Relaxed structures from a DFT study of As at the Σ3 (110) twist grain boundary in bcc Mo

They can include metastable forms and reference structures, such as a clean host or a free molecule. Learned potentials proposed many of the starting structures, and made any amorphous part.

A periodic cell (AsMo155), relaxed in r2SCAN with the first 24 atoms held:
156
Lattice="7.7178 5.4573 0 -7.7178 5.4573 0 -1.2939 -1.0299 29.1011" pbc="T T T"
Mo -3.859 4.106 0.008
Mo 3.859 4.106 0.008
Mo -3.859 6.834 0.008
Mo 3.859 6.834 0.008
Mo -1.278 2.285 0.075
Mo 1.276 3.164 0.08
Mo -1.278 5.014 0.075
Mo 6.44 5.014 0.075
Mo -6.442 5.892 0.08
Mo 1.276 5.893 0.08
Mo -1.278 7.742 0.075
Mo 1.276 8.621 0.08
Mo -3.873 1.317 26.81
Mo 1.288 2.204 26.816
Mo -3.873 4.046 26.81
Mo 3.845 4.046 26.81
Mo -6.43 4.932 26.816
Mo 1.288 4.933 26.816
Mo -3.873 6.774 26.81
Mo 1.288 7.661 26.816
Mo -1.293 0.379 26.88
Mo -1.293 3.108 26.88
Mo -1.293 5.836 26.88
Mo -1.293 8.565 26.88
Mo 0.001 1.363 2.286
Mo 2.576 2.278 2.276
Mo -2.572 3.182 2.272
Mo 0.001 4.092 2.289
Mo -5.141 5.006 2.274
Mo 2.575 5.006 2.273
Mo -2.572 5.911 2.276
Mo 5.145 5.911 2.276
Mo 0.002 6.822 2.285
Mo 2.576 7.735 2.277
Mo -2.572 8.64 2.274
Mo 0.002 9.55 2.289
Mo -1.286 2.278 4.507
Mo 1.29 3.183 4.502
Mo -3.856 4.096 4.5
Mo 3.863 4.096 4.5
Mo -1.284 5.01 4.5
Mo 6.433 5.007 4.504
Mo -6.427 5.912 4.505
Mo 1.29 5.911 4.505
Mo -3.857 6.825 4.497
Mo 3.86 6.822 4.494
Mo -1.285 7.736 4.506
Mo 1.29 8.64 4.503
Mo 0.003 1.368 6.731
Mo 2.579 2.276 6.734
Mo -2.572 3.189 6.726
Mo 0.003 4.095 6.738
Mo -5.141 5.007 6.733
Mo 2.579 5.006 6.735
Mo -2.573 5.917 6.74
Mo 5.147 5.915 6.741
Mo 0.002 6.826 6.736
Mo 2.58 7.736 6.738
Mo -2.573 8.644 6.733
Mo 0.004 9.554 6.733
Mo -1.291 2.283 8.96
Mo 1.29 3.189 8.957
Mo -3.853 4.096 8.969
Mo 3.855 4.088 8.981
Mo -1.286 5.012 8.965
Mo 6.429 5.008 8.956
Mo -6.425 5.916 8.953
Mo 1.292 5.916 8.964
Mo -3.852 6.829 8.964
Mo 3.862 6.827 8.968
Mo -1.276 7.751 8.976
Mo 1.292 8.643 8.962
Mo -0.011 1.383 11.147
Mo 2.575 2.275 11.212
Mo -2.57 3.183 11.185
Mo 0.006 4.111 11.181
Mo -5.123 5.006 11.171
Mo 2.576 5.015 11.194
Mo -2.561 5.918 11.191
Mo 5.14 5.91 11.196
Mo 0.004 6.827 11.183
Mo 2.575 7.734 11.198
Mo -2.572 8.645 11.19
Mo 0.013 9.565 11.194
As -6.478 5.915 13.315
Mo -1.27 2.306 13.381
Mo 1.273 3.191 13.377
Mo -3.829 4.06 13.441
Mo -1.272 5.031 13.39
Mo 6.431 5.024 13.375
Mo 1.278 5.906 13.393
Mo -1.267 7.761 13.384
Mo 1.287 8.644 13.391
Mo 3.852 4.087 13.457
Mo -3.845 6.806 13.45
Mo 3.858 6.806 13.461
Mo -0.016 1.312 15.663
Mo -2.593 2.206 15.749
Mo -0.009 4.038 15.682
Mo 5.132 4.938 15.741
Mo -5.183 5.809 15.673
Mo -0.008 6.757 15.687
Mo -2.606 7.649 15.731
Mo -0.033 9.463 15.708
Mo -5.147 3.07 15.752
Mo 2.581 3.109 15.768
Mo -2.596 4.933 15.75
Mo 2.572 5.817 15.756
Mo -1.292 0.384 17.94
Mo 1.272 2.202 17.93
Mo -1.292 3.102 17.937
Mo -3.88 4.029 17.938
Mo -6.441 4.933 17.928
Mo 1.271 4.936 17.949
Mo -1.301 5.837 17.941
Mo -3.88 6.749 17.936
Mo -1.293 8.569 17.926
Mo 3.855 4.021 17.954
Mo 3.852 6.747 17.956
Mo 1.273 7.657 17.951
Mo -0.011 1.293 20.153
Mo -2.582 2.21 20.161
Mo -5.157 3.113 20.161
Mo 2.561 3.108 20.16
Mo -0.012 4.023 20.156
Mo -2.581 4.936 20.159
Mo 5.14 4.931 20.163
Mo -5.16 5.839 20.158
Mo 2.562 5.837 20.166
Mo -0.015 6.755 20.157
Mo -2.583 7.662 20.166
Mo -0.011 9.484 20.153
Mo -1.295 0.386 22.398
Mo -3.866 1.3 22.393
Mo 1.274 2.202 22.392
Mo -1.294 3.115 22.398
Mo -3.868 4.03 22.392
Mo 3.85 4.028 22.395
Mo -6.443 4.932 22.392
Mo 1.275 4.931 22.392
Mo -1.295 5.842 22.398
Mo -3.866 6.757 22.39
Mo 1.273 7.661 22.393
Mo -1.295 8.572 22.4
Mo -0.01 1.301 24.617
Mo -2.579 2.205 24.615
Mo -5.154 3.119 24.606
Mo 2.563 3.119 24.605
Mo -7.728 4.03 24.617
Mo -0.01 4.029 24.616
Mo -2.579 4.933 24.616
Mo 5.139 4.933 24.617
Mo -5.155 5.849 24.606
Mo 2.563 5.849 24.606
Mo -0.009 6.758 24.617
Mo -2.579 7.662 24.616

A periodic cell (AsMo155), relaxed in r2SCAN with the first 24 atoms held:
156
Lattice="7.7178 5.4573 0 -7.7178 5.4573 0 -1.2939 -1.0299 29.1011" pbc="T T T"
Mo -3.859 4.106 0.008
Mo 3.859 4.106 0.008
Mo -3.859 6.834 0.008
Mo 3.859 6.834 0.008
Mo -1.278 2.285 0.075
Mo 1.276 3.164 0.08
Mo -1.278 5.014 0.075
Mo 6.44 5.014 0.075
Mo -6.442 5.892 0.08
Mo 1.276 5.893 0.08
Mo -1.278 7.742 0.075
Mo 1.276 8.621 0.08
Mo -3.873 1.317 26.81
Mo 1.288 2.204 26.816
Mo -3.873 4.046 26.81
Mo 3.845 4.046 26.81
Mo -6.43 4.932 26.816
Mo 1.288 4.933 26.816
Mo -3.873 6.774 26.81
Mo 1.288 7.661 26.816
Mo -1.293 0.379 26.88
Mo -1.293 3.108 26.88
Mo -1.293 5.836 26.88
Mo -1.293 8.565 26.88
Mo -0.003 1.364 2.287
Mo 2.573 2.278 2.274
Mo -2.576 3.183 2.273
Mo -0.002 4.092 2.286
Mo -5.146 5.007 2.274
Mo 2.572 5.007 2.275
Mo -2.576 5.911 2.274
Mo 5.142 5.911 2.273
Mo -0.002 6.821 2.286
Mo 2.572 7.735 2.274
Mo -2.576 8.64 2.274
Mo -0.002 9.549 2.287
Mo -1.292 2.278 4.504
Mo 1.285 3.183 4.503
Mo -3.863 4.095 4.497
Mo 3.856 4.096 4.497
Mo -1.292 5.007 4.503
Mo 6.426 5.007 4.503
Mo -6.434 5.911 4.502
Mo 1.283 5.911 4.504
Mo -3.863 6.824 4.498
Mo 3.855 6.825 4.498
Mo -1.291 7.736 4.504
Mo 1.284 8.639 4.503
Mo -0.007 1.367 6.731
Mo 2.569 2.277 6.732
Mo -2.581 3.188 6.733
Mo -0.006 4.096 6.736
Mo -5.149 5.005 6.735
Mo 2.569 5.007 6.735
Mo -2.581 5.915 6.733
Mo 5.136 5.916 6.732
Mo -0.006 6.824 6.734
Mo 2.569 7.734 6.734
Mo -2.582 8.645 6.733
Mo -0.006 9.552 6.733
Mo -1.296 2.284 8.965
Mo 1.278 3.187 8.959
Mo -3.866 4.099 8.97
Mo 3.848 4.095 8.966
Mo -1.297 5.01 8.968
Mo 6.424 5.012 8.959
Mo -6.437 5.918 8.961
Mo 1.277 5.914 8.966
Mo -3.866 6.824 8.971
Mo 3.85 6.827 8.968
Mo -1.296 7.737 8.963
Mo 1.278 8.64 8.964
Mo -0.005 1.369 11.174
Mo 2.566 2.279 11.203
Mo -2.586 3.19 11.201
Mo -0.02 4.099 11.192
Mo -5.15 5.008 11.19
Mo 2.56 5.011 11.19
Mo -2.581 5.916 11.2
Mo 5.133 5.913 11.181
Mo -0.021 6.819 11.19
Mo 2.567 7.744 11.193
Mo -2.583 8.65 11.179
Mo -0.008 9.558 11.171
Mo -1.273 2.283 13.364
Mo 1.253 3.19 13.396
Mo 3.853 4.09 13.445
Mo 6.435 5.033 13.377
Mo -6.443 5.901 13.384
Mo 1.265 5.908 13.379
Mo -3.888 6.844 13.425
Mo 3.852 6.811 13.449
Mo -1.285 7.779 13.378
Mo 1.267 8.635 13.38
Mo -3.873 4.075 13.467
Mo -1.321 5.039 13.46
Mo -0.01 1.308 15.674
Mo -5.132 3.1 15.747
Mo 2.585 3.1 15.747
Mo 0.013 4.045 15.681
Mo 5.134 4.942 15.737
Mo 2.579 5.828 15.741
Mo 0.024 6.792 15.692
Mo -2.577 7.664 15.741
Mo -0.005 9.502 15.67
Mo -2.59 2.198 15.752
As -2.625 4.938 15.81
Mo -5.157 5.837 15.754
Mo -1.287 0.38 17.936
Mo 1.28 2.21 17.94
Mo -1.286 3.12 17.921
Mo 3.858 4.027 17.945
Mo -6.441 4.944 17.938
Mo 1.29 4.936 17.941
Mo -3.85 6.745 17.935
Mo 3.861 6.742 17.948
Mo 1.283 7.672 17.945
Mo -1.289 8.577 17.935
Mo -3.872 4.014 17.981
Mo -1.27 5.846 17.96
Mo -0.01 1.308 20.144
Mo 2.578 3.101 20.149
Mo -2.572 2.207 20.167
Mo -5.153 3.113 20.165
Mo 0.001 4.025 20.162
Mo -2.568 4.939 20.17
Mo 5.146 4.939 20.161
Mo -5.154 5.846 20.169
Mo 2.567 5.842 20.161
Mo 0 6.758 20.158
Mo -2.572 7.668 20.163
Mo -0.002 9.484 20.158
Mo -1.289 0.388 22.398
Mo -3.862 1.302 22.39
Mo 1.278 2.205 22.393
Mo -1.29 3.118 22.4
Mo -3.862 4.03 22.394
Mo 3.856 4.03 22.392
Mo -6.436 4.935 22.385
Mo 1.278 4.932 22.385
Mo -1.291 5.845 22.401
Mo -3.861 6.759 22.394
Mo 1.279 7.661 22.398
Mo -1.288 8.573 22.396
Mo -0.006 1.302 24.614
Mo -2.575 2.205 24.617
Mo -5.152 3.121 24.603
Mo 2.567 3.122 24.604
Mo -7.726 4.033 24.622
Mo -0.006 4.032 24.618
Mo -2.575 4.935 24.615
Mo 5.143 4.935 24.614
Mo -5.152 5.849 24.607
Mo 2.568 5.847 24.611
Mo -0.006 6.759 24.615
Mo -2.576 7.663 24.618

A periodic cell (AsMo155), relaxed in r2SCAN with the first 24 atoms held:
156
Lattice="7.7178 5.4573 0 -7.7178 5.4573 0 -1.2939 -1.0299 29.1011" pbc="T T T"
Mo -3.859 4.106 0.008
Mo 3.859 4.106 0.008
Mo -3.859 6.834 0.008
Mo 3.859 6.834 0.008
Mo -1.278 2.285 0.075
Mo 1.276 3.164 0.08
Mo -1.278 5.014 0.075
Mo 6.44 5.014 0.075
Mo -6.442 5.892 0.08
Mo 1.276 5.893 0.08
Mo -1.278 7.742 0.075
Mo 1.276 8.621 0.08
Mo -3.873 1.317 26.81
Mo 1.288 2.204 26.816
Mo -3.873 4.046 26.81
Mo 3.845 4.046 26.81
Mo -6.43 4.932 26.816
Mo 1.288 4.933 26.816
Mo -3.873 6.774 26.81
Mo 1.288 7.661 26.816
Mo -1.293 0.379 26.88
Mo -1.293 3.108 26.88
Mo -1.293 5.836 26.88
Mo -1.293 8.565 26.88
Mo 0.002 1.359 2.287
Mo 2.577 2.274 2.273
Mo -2.572 3.178 2.274
Mo 0.001 4.088 2.287
Mo -5.141 5.002 2.274
Mo 2.577 5.002 2.273
Mo -2.571 5.907 2.274
Mo 5.147 5.906 2.274
Mo 0.002 6.817 2.287
Mo 2.576 7.732 2.274
Mo -2.572 8.636 2.274
Mo 0.002 9.545 2.287
Mo -1.284 2.271 4.504
Mo 1.292 3.175 4.503
Mo -3.854 4.087 4.498
Mo 3.863 4.087 4.498
Mo -1.283 5 4.503
Mo 6.435 5 4.505
Mo -6.426 5.904 4.502
Mo 1.292 5.904 4.502
Mo -3.855 6.816 4.497
Mo 3.863 6.815 4.496
Mo -1.284 7.728 4.504
Mo 1.292 8.632 4.503
Mo 0.005 1.357 6.735
Mo 2.581 2.264 6.735
Mo -2.57 3.175 6.731
Mo 0.006 4.085 6.731
Mo -5.137 4.994 6.734
Mo 2.58 4.994 6.734
Mo -2.569 5.905 6.733
Mo 5.148 5.903 6.733
Mo 0.004 6.814 6.733
Mo 2.581 7.722 6.734
Mo -2.57 8.634 6.732
Mo 0.005 9.544 6.733
Mo -1.279 2.265 8.959
Mo 1.294 3.168 8.965
Mo -3.853 4.085 8.971
Mo 3.866 4.082 8.968
Mo -1.283 4.991 8.961
Mo 6.438 4.996 8.966
Mo -6.422 5.899 8.966
Mo 1.294 5.897 8.958
Mo -3.852 6.81 8.97
Mo 3.869 6.814 8.967
Mo -1.28 7.727 8.964
Mo 1.295 8.629 8.962
Mo 0.017 1.354 11.193
Mo 2.583 2.259 11.2
Mo -2.571 3.172 11.206
Mo 0.004 4.084 11.174
Mo -5.14 4.991 11.198
Mo 2.583 4.994 11.182
Mo -2.57 5.899 11.19
Mo 5.156 5.895 11.19
Mo 0.005 6.81 11.17
Mo 2.583 7.716 11.18
Mo -2.569 8.62 11.191
Mo 0.018 9.547 11.188
Mo -1.254 2.267 13.392
Mo 1.278 3.167 13.372
Mo -3.838 4.051 13.44
Mo -1.271 5.01 13.38
Mo 6.453 5.004 13.374
Mo 1.282 5.878 13.382
Mo 3.863 6.798 13.449
Mo -1.267 7.735 13.374
Mo 1.281 8.586 13.374
Mo 3.866 4.074 13.45
Mo -6.402 5.871 13.458
Mo -3.841 6.807 13.465
Mo -0.023 1.319 15.683
Mo -2.591 2.226 15.744
Mo -5.15 3.125 15.745
Mo 0.002 4.054 15.677
Mo 5.133 4.957 15.737
Mo 2.578 5.841 15.744
Mo 0 6.773 15.669
Mo -2.587 7.69 15.741
Mo -0.025 9.489 15.688
Mo 2.584 3.126 15.76
Mo -2.565 4.95 15.752
As -5.095 5.848 15.802
Mo -1.299 0.4 17.943
Mo 1.278 2.217 17.923
Mo -1.289 3.127 17.943
Mo -3.872 4.045 17.938
Mo 3.852 4.047 17.948
Mo 1.279 4.956 17.937
Mo -1.285 5.852 17.939
Mo 3.853 6.762 17.945
Mo 1.282 7.675 17.933
Mo -1.29 8.579 17.946
Mo -6.453 4.951 17.958
Mo -3.852 6.776 17.978
Mo -0.001 4.027 20.145
Mo -0.012 1.311 20.162
Mo -2.585 2.233 20.151
Mo -5.153 3.124 20.163
Mo 2.565 3.127 20.167
Mo -2.571 4.947 20.169
Mo 5.144 4.949 20.161
Mo -5.156 5.854 20.168
Mo 2.563 5.853 20.161
Mo -0.008 6.766 20.158
Mo -2.57 7.679 20.165
Mo -0.009 9.492 20.155
Mo -1.291 0.396 22.392
Mo -3.865 1.309 22.392
Mo 1.276 2.212 22.394
Mo -1.291 3.123 22.4
Mo -3.866 4.037 22.394
Mo 3.853 4.035 22.39
Mo -6.44 4.941 22.394
Mo 1.276 4.939 22.392
Mo -1.295 5.851 22.391
Mo -3.865 6.766 22.394
Mo 1.275 7.671 22.389
Mo -1.292 8.584 22.406
Mo -0.009 1.306 24.618
Mo -2.577 2.208 24.614
Mo -5.152 3.124 24.607
Mo 2.564 3.125 24.608
Mo -7.727 4.034 24.615
Mo -0.01 4.035 24.615
Mo -2.576 4.938 24.617
Mo 5.139 4.94 24.622
Mo -5.153 5.853 24.604
Mo 2.565 5.853 24.603
Mo -0.007 6.762 24.621
Mo -2.576 7.667 24.614

A periodic cell (AsMo155), relaxed in r2SCAN with the first 24 atoms held:
156
Lattice="7.7178 5.4573 0 -7.7178 5.4573 0 -1.2939 -1.0299 29.1011" pbc="T T T"
Mo -3.859 4.106 0.008
Mo 3.859 4.106 0.008
Mo -3.859 6.834 0.008
Mo 3.859 6.834 0.008
Mo -1.278 2.285 0.075
Mo 1.276 3.164 0.08
Mo -1.278 5.014 0.075
Mo 6.44 5.014 0.075
Mo -6.442 5.892 0.08
Mo 1.276 5.893 0.08
Mo -1.278 7.742 0.075
Mo 1.276 8.621 0.08
Mo -3.873 1.317 26.81
Mo 1.288 2.204 26.816
Mo -3.873 4.046 26.81
Mo 3.845 4.046 26.81
Mo -6.43 4.932 26.816
Mo 1.288 4.933 26.816
Mo -3.873 6.774 26.81
Mo 1.288 7.661 26.816
Mo -1.293 0.379 26.88
Mo -1.293 3.108 26.88
Mo -1.293 5.836 26.88
Mo -1.293 8.565 26.88
Mo 0 1.359 2.29
Mo 2.574 2.273 2.272
Mo -2.575 3.178 2.276
Mo 0 4.087 2.286
Mo -5.144 5.002 2.276
Mo 2.574 5.002 2.276
Mo -2.574 5.906 2.273
Mo 5.144 5.907 2.272
Mo -0.001 6.816 2.289
Mo 2.574 7.731 2.275
Mo -2.575 8.636 2.276
Mo -0.001 9.543 2.285
Mo -1.289 2.27 4.503
Mo 1.286 3.175 4.506
Mo -3.86 4.087 4.498
Mo 3.858 4.089 4.494
Mo -1.29 4.999 4.506
Mo 6.428 4.999 4.506
Mo -6.433 5.9 4.498
Mo 1.286 5.903 4.503
Mo -3.862 6.815 4.5
Mo 3.856 6.815 4.5
Mo -1.289 7.728 4.503
Mo 1.286 8.632 4.505
Mo -0.002 1.357 6.738
Mo 2.572 2.264 6.727
Mo -2.579 3.176 6.732
Mo -0.003 4.085 6.731
Mo -5.145 4.993 6.742
Mo 2.57 4.995 6.742
Mo -2.577 5.903 6.732
Mo 5.139 5.904 6.734
Mo -0.004 6.813 6.734
Mo 2.573 7.723 6.735
Mo -2.58 8.631 6.737
Mo -0.003 9.541 6.735
Mo -1.292 2.263 8.958
Mo 1.288 3.169 8.961
Mo -3.867 4.08 8.964
Mo 3.854 4.082 8.968
Mo -1.295 4.993 8.955
Mo 6.424 4.993 8.964
Mo -6.433 5.898 8.964
Mo 1.287 5.899 8.956
Mo -3.866 6.814 8.969
Mo 3.861 6.82 8.98
Mo -1.294 7.723 8.962
Mo 1.274 8.615 8.975
Mo 0.007 4.07 11.15
Mo -0.008 1.343 11.18
Mo 2.57 2.265 11.186
Mo -2.579 3.173 11.21
Mo -5.159 4.989 11.189
Mo 2.575 4.995 11.195
Mo -2.594 5.897 11.173
Mo 5.139 5.892 11.193
Mo -0.015 6.802 11.191
Mo 2.569 7.718 11.188
Mo -2.577 8.63 11.198
Mo -0.006 9.542 11.182
As -1.241 5.003 13.328
Mo -1.274 2.267 13.37
Mo 1.271 3.149 13.386
Mo -3.882 4.072 13.447
Mo 6.439 5.01 13.388
Mo -6.446 5.882 13.393
Mo 1.286 5.885 13.376
Mo -3.883 6.816 13.444
Mo -1.289 7.725 13.386
Mo 1.265 8.61 13.384
Mo 3.859 4.075 13.463
Mo 3.861 6.793 13.455
Mo 0.001 1.317 15.681
Mo -5.123 3.13 15.736
Mo 0.012 4.044 15.665
Mo -2.55 4.973 15.675
Mo 5.135 4.965 15.749
Mo 2.579 5.846 15.747
Mo 0.014 6.798 15.693
Mo -0.002 9.511 15.682
Mo -2.587 2.222 15.756
Mo 2.582 3.119 15.757
Mo -5.132 5.851 15.757
Mo -2.585 7.716 15.755
Mo -1.284 0.397 17.948
Mo 1.281 2.23 17.938
Mo -1.284 3.13 17.931
Mo -3.848 4.038 17.935
Mo 1.28 4.949 17.938
Mo -6.429 4.954 17.941
Mo -1.289 5.857 17.932
Mo -3.848 6.758 17.941
Mo 1.28 7.677 17.924
Mo 3.856 4.039 17.958
Mo 3.854 6.765 17.953
Mo -1.284 8.59 17.95
Mo -0.003 1.309 20.156
Mo -2.571 2.224 20.159
Mo -5.147 3.127 20.166
Mo 2.571 3.122 20.161
Mo -0.004 4.039 20.154
Mo -2.57 4.95 20.159
Mo 5.145 4.952 20.166
Mo -5.148 5.852 20.159
Mo 2.568 5.859 20.162
Mo -0.003 6.763 20.153
Mo -2.572 7.677 20.163
Mo 0 9.491 20.157
Mo -1.289 0.396 22.398
Mo -3.861 1.308 22.395
Mo 1.279 2.212 22.392
Mo -1.289 3.124 22.398
Mo -3.862 4.036 22.39
Mo 3.856 4.037 22.393
Mo -6.437 4.943 22.391
Mo 1.28 4.94 22.391
Mo -1.289 5.852 22.399
Mo -3.861 6.765 22.392
Mo 1.28 7.67 22.393
Mo -1.288 8.581 22.399
Mo -0.006 1.306 24.616
Mo -2.575 2.209 24.617
Mo -5.151 3.125 24.604
Mo 2.567 3.125 24.605
Mo -7.725 4.035 24.617
Mo -0.006 4.035 24.617
Mo -2.575 4.939 24.616
Mo 5.143 4.938 24.616
Mo -5.151 5.853 24.604
Mo 2.567 5.853 24.605
Mo -0.006 6.763 24.617
Mo -2.576 7.667 24.616

A periodic cell (AsMo155), relaxed in r2SCAN with the first 24 atoms held:
156
Lattice="7.7178 5.4573 0 -7.7178 5.4573 0 -1.2939 -1.0299 29.1011" pbc="T T T"
Mo -3.859 4.106 0.008
Mo 3.859 4.106 0.008
Mo -3.859 6.834 0.008
Mo 3.859 6.834 0.008
Mo -1.278 2.285 0.075
Mo 1.276 3.164 0.08
Mo -1.278 5.014 0.075
Mo 6.44 5.014 0.075
Mo -6.442 5.892 0.08
Mo 1.276 5.893 0.08
Mo -1.278 7.742 0.075
Mo 1.276 8.621 0.08
Mo -3.873 1.317 26.81
Mo 1.288 2.204 26.816
Mo -3.873 4.046 26.81
Mo 3.845 4.046 26.81
Mo -6.43 4.932 26.816
Mo 1.288 4.933 26.816
Mo -3.873 6.774 26.81
Mo 1.288 7.661 26.816
Mo -1.293 0.379 26.88
Mo -1.293 3.108 26.88
Mo -1.293 5.836 26.88
Mo -1.293 8.565 26.88
Mo -0.001 1.366 2.288
Mo 2.574 2.281 2.273
Mo -2.574 3.185 2.275
Mo -0.001 4.094 2.286
Mo -5.144 5.009 2.275
Mo 2.574 5.009 2.275
Mo -2.574 5.913 2.273
Mo 5.143 5.913 2.273
Mo -0.001 6.823 2.288
Mo 2.574 7.739 2.272
Mo -2.574 8.643 2.275
Mo -0.001 9.552 2.287
Mo -1.291 2.281 4.501
Mo 1.285 3.188 4.504
Mo -3.861 4.1 4.497
Mo 3.857 4.1 4.497
Mo -1.289 5.012 4.505
Mo 6.429 5.014 4.504
Mo -6.432 5.916 4.502
Mo 1.287 5.919 4.5
Mo -3.861 6.829 4.498
Mo 3.857 6.828 4.498
Mo -1.29 7.741 4.503
Mo 1.285 8.644 4.504
Mo -0.003 1.378 6.738
Mo 2.572 2.284 6.733
Mo -2.577 3.197 6.734
Mo -0.004 4.104 6.725
Mo -5.146 5.013 6.732
Mo 2.57 5.011 6.737
Mo -2.579 5.925 6.731
Mo 5.139 5.923 6.733
Mo -0.005 6.831 6.737
Mo 2.572 7.743 6.736
Mo -2.579 8.653 6.73
Mo -0.004 9.562 6.733
Mo -1.292 2.292 8.963
Mo 1.28 3.198 8.964
Mo -3.862 4.108 8.965
Mo 3.849 4.107 8.964
Mo -1.294 5.02 8.965
Mo 6.419 5.015 8.968
Mo -6.438 5.925 8.955
Mo 1.281 5.924 8.961
Mo -3.865 6.838 8.961
Mo 3.853 6.837 8.965
Mo -1.29 7.75 8.956
Mo 1.288 8.659 8.967
Mo -0.011 1.387 11.172
Mo 2.564 2.288 11.186
Mo -2.587 3.194 11.193
Mo -0.009 4.115 11.179
Mo -5.153 5.021 11.186
Mo 2.571 5.028 11.192
Mo -2.581 5.936 11.183
Mo 5.137 5.932 11.187
Mo -0.003 6.843 11.172
Mo 2.565 7.746 11.189
Mo -2.578 8.66 11.183
Mo -0.005 9.573 11.171
Mo -1.284 2.309 13.385
Mo 1.26 3.213 13.394
Mo -3.859 4.091 13.448
Mo 3.844 4.094 13.444
Mo -1.289 5.043 13.395
Mo 6.438 5.056 13.375
Mo -6.457 5.92 13.37
Mo 1.268 5.929 13.392
Mo 3.852 6.819 13.449
Mo -1.272 7.783 13.361
Mo 1.265 8.643 13.385
As -3.871 6.819 13.453
Mo -0.01 1.303 15.684
Mo -2.585 2.188 15.741
Mo -5.143 3.085 15.747
Mo 2.561 3.084 15.748
Mo -0.007 4.031 15.698
Mo 5.126 4.917 15.735
Mo -5.125 5.823 15.729
Mo 2.57 5.816 15.749
Mo -0.005 6.757 15.689
Mo -2.596 7.631 15.721
Mo -0.008 9.488 15.68
Mo -2.574 4.903 15.76
Mo -1.289 0.373 17.94
Mo 1.278 2.193 17.941
Mo -1.293 3.103 17.942
Mo 3.857 4.005 17.943
Mo -6.437 4.929 17.933
Mo 1.283 4.922 17.939
Mo -1.29 5.835 17.946
Mo 1.276 7.654 17.941
Mo -1.292 8.559 17.932
Mo -3.868 4.011 17.95
Mo -3.862 6.738 17.961
Mo 3.854 6.738 17.951
Mo -0.006 1.284 20.153
Mo -2.577 2.201 20.163
Mo -5.155 3.106 20.161
Mo 2.565 3.105 20.165
Mo -0.007 4.017 20.157
Mo -2.576 4.928 20.168
Mo 5.144 4.926 20.161
Mo -5.151 5.834 20.162
Mo 2.567 5.832 20.162
Mo -0.008 6.749 20.154
Mo -2.576 7.659 20.164
Mo -0.007 9.475 20.166
Mo -1.293 0.385 22.401
Mo -3.863 1.295 22.392
Mo 1.278 2.198 22.393
Mo -1.291 3.109 22.399
Mo -3.864 4.023 22.394
Mo 3.854 4.024 22.394
Mo -6.442 4.927 22.391
Mo 1.276 4.929 22.393
Mo -1.293 5.84 22.399
Mo -3.864 6.753 22.394
Mo 1.278 7.652 22.395
Mo -1.29 8.569 22.396
Mo -0.008 1.299 24.617
Mo -2.577 2.203 24.618
Mo -5.153 3.117 24.605
Mo 2.564 3.118 24.605
Mo -7.726 4.028 24.617
Mo -0.008 4.028 24.616
Mo -2.576 4.93 24.617
Mo 5.141 4.931 24.616
Mo -5.152 5.846 24.607
Mo 2.565 5.845 24.607
Mo -0.009 6.757 24.617
Mo -2.577 7.66 24.617
